Computed values

When K2MgSn (space group P2_1/m) is calculated with HSE06, the theoretical energy gap is 0.29 eV.

We ran r²SCAN+rVV10 on MgInAsTe (space group Pmn2_1) and found that its theoretical density is 4.65 g/cm³, its ΔE vs. competing phases is 48 meV/atom and its crystal binding energy relative to isolated atoms is 3.15 eV atom⁻¹.

We ran r²SCAN+U+rVV10 on Mn2O3(SeO4) (space group P-3) and found that its theoretical density is 4.12 g/cm³ and its ΔE vs. competing phases is 205 meV/atom.

When InSn4Bi (space group C2/m) is calculated with RPBE (remark: on (112)), the areal double-layer capacitance C_dl from DFT-RPBE is 17.7 μF/cm² and the PZC (RPBE) is -0.92 V.

We ran r²SCAN on Co2NbAl (space group I4/mmm) and found that its K_0 is 197 GPa.

We ran r²SCAN on Zr2Be16Al (space group R3m) and found that its magnetization M is 0.00 Bohr magnetons per atom.

When Bi3Ir3O11 (space group Pn-3) is calculated with r²SCAN, the theoretical energy gap is 0.00 eV.

We ran r²SCAN+rVV10 on CsAsSeS5 (space group P21/m) and found that its modulus of rigidity is 6 GPa and its Young's modulus (Y) is 16 GPa.

We ran r²SCAN on NaGe (space group I41/a) and found that its theoretical density is 3.65 g/cm³, its ΔE vs. competing phases is 73 meV/atom, its crystal binding energy relative to isolated atoms is 2.62 eV atom⁻¹ and its total density of states (TDOS) at E_F is 0.01 per eV per atom. When NaGe (monoclinic, P21/c) is measured, the density is 3.09 g/cm³.

We ran r²SCAN on trivanadium heptaoxide (space group C2) (remark: the magnetic order is undecided) and found that its max. atomic moment is 0.49 μB, its net magnetization is 0.10 T, its abs((N_↑ − N_↓)/(N_↑ + N_↓)) at E_F is 70 % and its energy gain of the FM state over the most stable alternative spin configuration is 0.0 meV per magnetic atom.

When Zn7In5N8 (space group P3m1) (face: (1 1 0)) is calculated with a learned potential, on slabs that it relaxed and DFT didn't, the ⟨γ⟩_Wulff (MLIP-relaxed slabs, not DFT-relaxed) is 0.72 J/m2, the area fraction of the dominant facet family in the Wulff shape (MLIP-relaxed slabs, no DFT relaxation) is 58 %, the flatness of the Wulff construction from slabs optimized with a machine-learned interatomic potential and not with DFT is 2.43, the Wulff shape elongation (MLIP-relaxed slabs, no DFT relaxation) is 1, the sphericity of the equilibrium crystal shape from slabs relaxed with a machine-learning potential rather than DFT is 0.76 and the proportion of the equilibrium habit covered by {110} faces, based on MLP-relaxed slabs without DFT re-relaxation is 23 %.

When Cu5MoRe3Te16 (space group P-42m) is calculated with r²SCAN, the theoretical density is 6.41 g/cm³, the crystal binding energy relative to isolated atoms is 3.30 eV atom⁻¹ and the total density of states (TDOS) at E_F is 0.19 per eV per atom.

When the (0001) surface of CsAuTe (space group R-3) is calculated with r²SCAN+rVV10, the surface energy per unit area is 0.21 J/m2.

When Rb3Li3Fe2F12 (space group Ia-3d) is calculated with r²SCAN+U, the theoretical energy gap is 4.03 eV.

When MoPtSi (space group Pnma) is calculated with r²SCAN, the V/N is 14.4 Å3/atom.

When the (213) surface of Ni4IrB3 (space group I4/mcm) (no spin) is calculated with r²SCAN, the surface energy per unit area is 1.71 J/m2.

When Ti37S40 (space group P-6m2) is calculated with r²SCAN, the theoretical density is 4.26 g/cm³, the ΔE vs. competing phases is 33 meV/atom, the crystal binding energy relative to isolated atoms is 5.41 eV atom⁻¹ and the total density of states (TDOS) at E_F is 0.23 per eV per atom.

We ran r²SCAN+rVV10 on a (1 1 0)-oriented La2SbN surface (space group C2/c) and found that its surface energy per unit area is 0.68 J/m2.

When the (0001) surface of Pd2W2Mo3N3 (space group P3m1) (slab: large) is calculated with r²SCAN, the r2SCAN-calculated hydrogen adsorption energy ΔE_H is -0.46 eV, the r2SCAN-calculated sulfur adsorption energy ΔE_S is -1.71 eV and the E_ads(H) − E_ads(S) (r2SCAN) is 1.24 eV.

We ran r²SCAN on Rh2In2Sn (space group P-3m1) and found that its magnetization M is 0.00 Bohr magnetons per atom.

We ran HSE06 on Sr3Cl2F4 (space group I4/mmm) and found that its theoretical smallest direct gap is 7.55 eV.

When CaThPa2O8 (space group P4/mmm) is calculated with r²SCAN, the theoretical density is 8.92 g/cm³ and the crystal binding energy relative to isolated atoms is 7.55 eV atom⁻¹.

We ran r²SCAN on Ta3Ru8Sn5 (space group P4/mmm) and found that its theoretical density is 12.56 g/cm³, its ΔE vs. competing phases is 31 meV/atom, its crystal binding energy relative to isolated atoms is 5.92 eV atom⁻¹ and its total density of states (TDOS) at E_F is 0.48 per eV per atom.

We ran r²SCAN+rVV10 on Sr3PbSe4 (space group Cmcm) and found that its V/N is 29.9 Å3/atom.

When a (0001)-oriented WRu3 surface (space group P6_3/mmc) is calculated with r²SCAN (remark: on (0001), O next to W, H to Ru and W), the r2SCAN E_act for H2O_ads dissociation is 0.53 eV and the r2SCAN transition-state energy for H2O dissociation is -0.06 eV.

We ran r²SCAN on LuHf2ZrN5 (space group Cmc2_1) and found that its magnetization M is 0.00 Bohr magnetons per atom.

When BiAlHf2Ti4O16 (space group P2/c) is calculated with r²SCAN+rVV10, the theoretical density is 6.84 g/cm³, the ΔE vs. competing phases is 34 meV/atom and the crystal binding energy relative to isolated atoms is 6.66 eV atom⁻¹.

We ran r²SCAN on a (1 1 0)-oriented CaNiGe3 surface (space group Pm-3n) (ISPIN = 1) and found that its surface energy per unit area is 0.68 J/m2.

We ran PBEsol on BaTiN2 (space group P4/nmm) and found that its K_0 is 114 GPa.

We ran r²SCAN on a He interstitial in dialuminium titanium pentaoxide (space group C2/m) and found that its binding energy (BE) of one additional He atom is -0.12 eV, its relaxation volume of one He interstitial is 1.7 Å³ and its He-induced change in net cell magnetic moment (one atom added) is 0.00 μB.

We ran r²SCAN on Sc2HfTaRu4 (space group R-3m) and found that its magnetization M is 0.00 Bohr magnetons per atom.

When a (1 0 1)-oriented MoCr2C2 surface (space group Pnma) (slab: large) is calculated with RPBE, the DFT-RPBE adsorption energy E_ads of H is -0.55 eV.